Calculated properties

r²SCAN ΔSCF on r²SCAN+rVV10 geometries run on bare α-Al2O3(0001), S atom (bonded to 2 H, and to Al of the surface; donating an H bond to O) of intact adsorbed H2S, coverage 0.73 per nm² (remark: not checked against measurements; at best metastable, as a reacted form is lower) finished: S 2p3/2 binding energy shift relative to S bonded to 2 H in gas-phase H2S = -0.20 eV, S 2p3/2 binding-energy shift excluding final-state relaxation, relative to S coordinated to 2 H in gaseous H2S = 1.32 eV, final-state effect on the S 2p3/2 core-electron binding energy shift from S bonded to 2 H in gaseous H2S = -1.52 eV
r²SCAN with HSE06 band edges run on ordered Ga0.125Al0.875N (space group Cm), oxygen dopant on a nitrogen site (O_N), at the 4b lattice site of an ordered alloy, with 3 aluminum and 1 gallium neighbours averaging 1.90 Å from the site, grown to favour this defect most, with oxygen at a chemical potential of -4.21 eV and nitrogen at -1.3 eV, taking the pure elements as zero (remark: a lower state may be missing; not checked against measurements) finished: formation energy (charge +1, Fermi level at VBM) = -2.00 eV, formation energy (charge -1, Fermi level at VBM) = 7.18 eV, formation energy (E_F = E_g/2) = 0.61 eV
PBE0-D3(BJ)/SMD//B3LYP-D4 run on Si-H bond oxidation by H2O2 in aqueous solution (Si cluster model Si(SiH3)2(OH)-H), microsolvated by 3 additional H2O, c(etchant) = 1 mol/L, oxidation in multiple steps (remark: this method missed its lab check; the change with temperature is unreliable) finished: common logarithm of the transition-state theory (TST) rate per bond per second in 1 molar etchant at 80 °C = -5.0
a collision-limit estimate on CCSD(T)//PBE0-D3(BJ) run on gas-phase reaction AuCl(NCMe) → AuCl + MeCN, NCMe: acetonitrile (remark: not checked against measurements) finished: log10 of an upper bound on the high-pressure rate constant in s⁻¹ at 200 °C = -1.7, log10 of an upper bound on the high-pressure rate constant in s⁻¹ at 300 °C = 1.7, log10 of an upper bound on the high-pressure rate constant in s⁻¹ at 400 °C = 4.1
r2SCAN run on amorphous mixed oxide of indium, gallium and zinc in the atomic proportions 3:1:2, O atom (bonded to 1 Ga and 3 Zn; 3.47 Å from the defect) at an O vacancy holding two H (charge 0; as two H on metals; the missing O was bonded to 2 In, 1 Ga and 1 Zn; nearest metals In at 2.1 Å, In at 2.1 Å, Ga at 2.3 Å, Zn at 2.8 Å and Ga at 3.3 Å) (remark: such values missed their lab check; a learned potential made the glass; includes a lasting rearrangement of the glass) finished: ¹⁷O C_Q = -2.71 MHz, electric field gradient asymmetry parameter = 0.70
r²SCAN ΔSCF run on amorphous InGaZnO4 generated with a cooling rate of 3 K/ps, In atom (neighbours O at 2.10, 2.10, 2.21 and 2.21 Å; H at 1.85 Å; nearest metal Ga at 3.18 Å; 1.85 Å from the defect) at an O vacancy holding one H (charge +1; as H on metal; the missing O was bonded to 3 Ga; nearest metals Ga at 1.6 Å, Ga at 2.1 Å, Ga at 2.7 Å, Ga at 2.8 Å and In at 3.3 Å) (remark: not checked against measurements; a learned potential made the glass; includes a lasting rearrangement of the glass; without the cell's charged background, about 0.2 eV higher per unit of positive charge) finished: In 3d chemical shift in binding energy, referenced to the average of all In sites in the defect-free film = -0.14 eV
PBE0-D3(BJ) run on gaseous PtBr4 (remark: a ground state's spin is unsure) finished: molecular dipole = 0.00 D, E_HOMO = -7.92 eV, calculated HOMO-LUMO energy gap = 1.83 eV, zero-point energy (ZPE) = 8.8 kJ mol⁻¹, S° at T = 298 K = 414 J/(mol K), strongest IR band position (harmonic) = 281 cm⁻¹
r²SCAN+rVV10 run on WZ AlN(0001) between (0001)-oriented titanium plates with no voltage across them, 8 cation planes thick, hcp Ti strained to fit the film, single domain, planes counted from the interface that the polarization points away from (remark: not checked against measurements; the electrode is strained by up to 5.9%; an interface reacted) finished: Fermi-level density of states of cation layer 1 = 0.051 per eV per cation, Fermi-level density of states of cation layer 2 = 0.0029 per eV per cation, Fermi-level density of states of cation layer 3 = 0.00017 per eV per cation, Fermi-level density of states of cation layer 4 = 5.7e-05 per eV per cation, Fermi-level density of states of cation layer 5 = 0.00025 per eV per cation, Fermi-level density of states of cation layer 6 = 0.0040 per eV per cation
r2SCAN run on amorphous In-Ga-Zn oxide (In:Ga:Zn = 5:1:6), O atom (bonded to 1 In and 2 Zn; 2.98 Å from the defect) at interstitial H (charge +1; as a hydroxyl; nearest metals Zn at 2.4 Å, Zn at 2.5 Å, In at 2.5 Å, Zn at 2.5 Å and Ga at 2.6 Å) (remark: not checked against measurements; a learned potential made the glass; without the cell's charged background, about 0.2 eV higher per unit of positive charge; with the core hole its sign may differ) finished: initial-state ΔBE(O 1s) vs. the O mean in the defect-free film = -0.14 eV, change in the atom's initial-state O 1s binding energy on introducing the defect = 0.10 eV
rev-vdW-DF2 run on nitrogen occupying one selenium site in a single layer of 2H-WSe2 in vacuum with both in-plane lattice constants expanded by 4% finished: most stable charge state for E_F at midgap = 0.00 e
ωB97M-V/SMD//B3LYP-D4 run on aqueous cleavage of the Ge-O bond of Ge(GeH3)3-OH (a cluster model of germanium) by HF2⁻, 1 M etchant, 3 more waters treated explicitly, associative channel (remark: this method missed its lab check) finished: ΔE‡_elec(gas) contribution to ΔG‡ (25 °C) = -43.3 kJ mol⁻¹, implicit-solvent correction to the activation free energy at 25 °C = 46.9 kJ mol⁻¹, ΔZPE term of the free-energy barrier ΔG‡ at 25 °C = -3.1 kJ mol⁻¹, thermal enthalpy contribution to the Gibbs free energy of activation at 25 °C = 0.5 kJ mol⁻¹, contribution of the entropy of activation to ΔG‡ at 25 °C (−TΔS‡) = 54.2 kJ mol⁻¹
transition-state theory on optB88-vdW//r²SCAN+rVV10 run on methylated amorphous SiO2 (a model of SiOCH), with 2.8 Si-CH3 and 1.4 OH per nm², reaction O-H* + Ru(EtCp)2 → O-Ru(EtCp)* + EtCpH (Ru(EtCp)2 = bis(ethylcyclopentadienyl)ruthenium) at a full inhibitor layer of 1,3-diisopropylimidazol-2-ylidene (bound by IiPr + H* → C9H17N2*; 0.7 per nm²), 1.45 nm² cell, gas at 10 Pa (remark: not checked against measurements; one patch of a glass that a learned potential made; the slab may have a lower form; with estimated vibrations) finished: k_B T² d ln k/dT for the reaction from the adsorbed state at 250 °C = 2.61 eV, common logarithm of the forward reaction rate coefficient (per second, from the adsorbed state) at 250 °C = -12.0, base-10 logarithm of the reverse rate coefficient in s⁻¹ at 250 °C = 7.9, activation energy from the local Arrhenius slope for gaseous product desorption at 250 °C = 1.34 eV, log10 k_des (k_des in s⁻¹) for the gaseous product at 250 °C = 6.3, log10 of the reaction probability per surface collision at 250 °C = -22.6
PBE0-D3(BJ)//ωB97X-D3(BJ) run on gaseous FeOF2⁺, quartet, cation of: difluorooxoiron (remark: a ground state's spin is unsure) finished: quartet-to-sextet electronic energy change = 0.29 eV
r²SCAN+rVV10 run on tetragonal Hf0.5Zr0.5O2 in P42/nmc with Ca at 3.12% of the cation sites, compensating O vacancies at 1.56% and non-compensating O vacancies at 3.12% of the O sites, zero stress, one Zr16Hf15CaO61 special quasirandom structure (SQS) finished: effective number of nearest neighbors of Ca = 6.7, mean bond length around Ca = 2.326 Å, effective number of nearest neighbors of Hf = 6.5, mean bond length around Hf = 2.129 Å, effective number of nearest neighbors of Zr = 6.4, mean bond length around Zr = 2.157 Å
HSE06 on r²SCAN geometries run on amorphous Ga-Zn oxide (Ga:Zn = 1:2), O atom (bonded to 1 Ga and 3 Zn; 3.60 Å from the defect) at interstitial H (charge -1; as H on metal; nearest metals Zn at 1.6 Å, Zn at 1.8 Å, Ga at 2.8 Å, Ga at 2.9 Å and Ga at 3.1 Å) (remark: such values missed their lab check; a learned potential made the glass; usually not the lowest form at this charge) finished: ¹⁷O C_Q = 3.32 MHz
TASK on r²SCAN geometries run on Te-doped 3C-SiC (F-43m) with 6.25% of the C sites substituted (3.0×10²¹ cm⁻³), neutral dopants in a periodic supercell, undoped r2SCAN lattice parameters, without SOC (remark: not checked against measurements) finished: electron–dopant scattering potential (rms matrix element × cell volume) for states 1.44 Å⁻¹ apart and 0.00 eV from the band edge = 200 eV Å³
optB86b-vdW run on bilayer of GaSe-type In2SSe (Se-In-In-S from the bottom) on InSe in AbbA AccA stacking, site letters run upward, cations lowercase and anions uppercase, layers constrained to equal in-plane lattice constants (remark: not checked against measurements; sensitive to the choice of valence shells) finished: energy relative to AbbA BaaB stacking = 84.26 meV per unit cell, perpendicular distance between facing atomic planes of neighbouring layers = 3.746 Å
HSE06 on r²SCAN geometries run on amorphous In-Ga-Zn oxide (In:Ga:Zn = 1:1:4), Ga atom (bonded to 4 O at 1.80 to 1.89 Å), defect-free, quenched sample 3 (remark: such values missed their lab check; a learned potential made the glass) finished: ⁷¹Ga QCC (C_Q) = 11.1 MHz
r²SCAN+rVV10 run on a free-standing (-101) film of 3 cation layers cut from monoclinic (P21/c) Hf0.5Zr0.5O2, Hf and Zr in alternate planes, bare (remark: this method missed its lab check; the film left that phase as it relaxed, and what it became depends on the search) finished: relative change in interlayer spacing from the bulk value for cation layers 1 and 2 (layer 1 at the surface, mean of the two faces) = -15.2 %
r2SCAN run on Pca2₁ Hf0.5Zr0.5O2 with 9.38% Mg on cation sites, compensated by vacancies on 4.69% of O sites, stress-free, one Zr15Hf14Mg3O61 SQS, monodomain, 1 = long axis, 3 = polarization direction with fluorite as the nonpolar reference (remark: not checked against measurements) finished: d33 = -1.3 pm/V, d31 = 1.6 pm/V, d32 = -2.5 pm/V, d15 = 3.1 pm/V, d24 = 15.3 pm/V, d33,f (clamped film, along c) = -1.76 pm/V
scalar-relativistic PBE0 run on an isolated pair of neutral Cl and Bi atoms, lowest electronic state found, relative to the separate atoms (remark: not checked against measurements) finished: energy relative to the separated atoms at R = 0.7 Å = 694.0 eV, energy relative to the separated atoms at R = 0.8 Å = 424.6 eV, energy relative to the separated atoms at R = 0.9 Å = 269.4 eV
RPBE//rev-vdW-DF2 run on reaction Ni(tmeda)Cl* → Ni(tmeda)* + Cl* on Ni-terminated δ-Ni2Si(100) (axes b < a < c), tmeda: tetramethylethylenediamine (remark: this method puts whole depositions too far uphill) finished: ΔE_rxn (species adsorbed separately) = -0.48 eV
scalar-relativistic r²SCAN run on an isolated pair of neutral As and Bi atoms, lowest electronic state found, classical scattering by the repulsive part of the potential, Bi striking As at rest, by laboratory energy (remark: not checked against measurements) finished: −(1/N)(dE/dx)_n at E = 379 eV = 757 eV Å², −(1/N)(dE/dx)_n at E = 1137 eV = 1470 eV Å², −(1/N)(dE/dx)_n at E = 3789 eV = 2800 eV Å², −(1/N)(dE/dx)_n at E = 11368 eV = 4590 eV Å²
r²SCAN+rVV10 run on clean (110) surface of tungsten, reaction Mo(NtBu)2(NMe2)2 → Mo(NtBu)2(NMe2)* + NMe2* (Mo(NtBu)2(NMe2)2 = bis(tert-butylimido)bis(dimethylamido)molybdenum) at a full inhibitor layer of trimethoxy(propyl)silane (bound by Si(nPr)(OMe)3 → SiC5H13O2* + CH2O* + ½ H2; 2.0 per nm²), 1.48 nm² surface unit cell (remark: the inhibitors move aside, over an unknown barrier) finished: Bader atomic charge of the W atom taking part in the reaction, at the transition state = 0.10 e, Bader atomic charge of the Mo atom taking part in the reaction, at the transition state = 1.96 e, Bader atomic charge of the N atom taking part in the reaction, at the transition state = -1.08 e
r2SCAN run on polar orthorhombic ZrO2 (space group 29) with a cation-site Ti fraction of 9.38%, 0 GPa, one Zr29Ti3O64 quasirandom supercell, spatially uniform +P to −P switching, cross-plane oxygen motion through Pbcm (remark: the same calculation in r2SCAN+rVV10 missed its lab check; real films switch at far lower fields) finished: forward-switching intrinsic E_c, from the steepest gradient of the energy–polarization path = 12.6 MV/cm, backward intrinsic coercive field (maximum-slope estimate from the switching path) = 12.8 MV/cm
ωB97M-V//ωB97X-D3(BJ) run on gaseous Zr(NMe2)2⁻, anion of: bis(dimethylamido)zirconium finished: ground-state multiplicity = 2
RPBE on rescaled PBEsol geometries run on Mo (space group Im-3m), atomic F_ads on the (110) face, unreconstructed vicinal (5 4 -1) surface, steps along [1-11], terrace width 11.5 Å, one F per 8.1 Å of step length, F at a mid-terrace site coordinated to 3 terrace Mo (remark: not checked against measurements) finished: E − E(most stable terrace site) = 0.01 eV
transition-state theory on ωB97M-V//r²SCAN+rVV10 run on H-covered Ge(111), reaction BCl3(g) + H* → BCl2* + HCl(g) (exchange with a surface group; the two bonds swap partners) at a surface Ge atom, 1.25 nm² cell (remark: not checked against measurements) finished: log10(rate/s⁻¹) per free site from the gas at 1 Torr, 300 °C = -10.2, log10(rate/s⁻¹) per free site from the gas at 1 Torr, 400 °C = -8.3, log10(rate/s⁻¹) per free site from the gas at 1 Torr, 500 °C = -6.9
RPBE run on face-centered cubic Ag, vacancy-mediated silver self-diffusion, path: a nearest-neighbour hop (remark: the same calculation in PBEsol missed its lab check) finished: ΔV_m (> 0 if the migration barrier rises under compression) = 3.7 Å^3, dE_m/dε for in-plane biaxial strain, (111) plane (ε > 0 in tension, min. over orientations) = -24 meV/%, biaxial strain sensitivity of the activation energy for migration, (111) plane, tension positive, signed maximum over orientations = -16 meV/%, lowest (signed) strain coefficient of the migration energy among orientations, under uniaxial tension along [100] = -42 meV/%, max. dE_m/dε over orientations (uniaxial stress ∥ [100], tensile ε > 0) = 17 meV/%
r²SCAN+rVV10//rev-vdW-DF2 run on the reaction Rh(CH3C(O)CHC(CH2)O)(C2H4)2* → Rh(C2H4)2* + CH3C(O)CHC(CH2)O* on Rh(111) (remark: this method puts whole depositions too far uphill; the slab's lower magnetic state isn't used) finished: ΔE_rxn (species adsorbed separately) = 0.03 eV
r2SCAN run on amorphous mixed oxide of indium, gallium and zinc in the atomic proportions 4:2:3, O atom (bonded to 1 In, 1 Ga and 2 Zn; 2.90 Å from the defect) at an O vacancy holding two H (charge 0; as two H on metals; the missing O was bonded to 4 In; nearest metals In at 2.1 Å, In at 2.2 Å, In at 2.6 Å, In at 2.6 Å and In at 3.3 Å) (remark: such values missed their lab check; a learned potential made the glass) finished: ¹⁷O C_Q = -1.94 MHz, electric field gradient asymmetry parameter = 0.47
rev-vdW-DF2//r²SCAN+rVV10 run on TiN(111), with a full layer of O in the places of the next N, after adsorbing 9.7 F per nm², reaction 1/2 F2(g) → F(surface), surface unit cell of 0.93 nm² (remark: not checked against measurements; a rebuilt layer, which a real surface needn't reach) finished: mean energy of reaction for building up this coverage from zero = -3.47 eV, mean reaction energy between 6.5 nm⁻² and this coverage = -3.37 eV